First-principles data

SrBi2S4 [Pnma] by r²SCAN+rVV10 -> electron effective mass 0.75 m0
Ba2SrSn2O7 [I4/mmm] by r2SCAN -> electron effective mass 0.38 m0
SrMnF4 [Cmc2_1] by r²SCAN+U -> electron effective mass 0.61 m0
Cs2LiMnCl6 [C2/m] by r²SCAN+U+rVV10 -> electron effective mass 3.90 m0
KGaI4 [P2_1/c] by r²SCAN+rVV10 -> electron effective mass 1.60 m0
C13H7F6N5 [C2/c] by r²SCAN+rVV10 -> electron effective mass 2.90 m0
sodium hydrosulfide [P2_1/m] by r2SCAN -> electron effective mass 0.38 m0
MgMn5Cl12 [C2/m] by r²SCAN+U+rVV10 -> electron effective mass 1.80 m0
Tm(SeO3)Cl [Pnma] by r2SCAN -> electron effective mass 3.80 m0
cubic rubidium hexafluorotitanate by r2SCAN -> electron effective mass 31.00 m0
C6H13N15O5 [P-1] by r²SCAN+rVV10 -> electron effective mass 22.00 m0
CsCuO [Cmcm] by r²SCAN+rVV10 -> electron effective mass 0.63 m0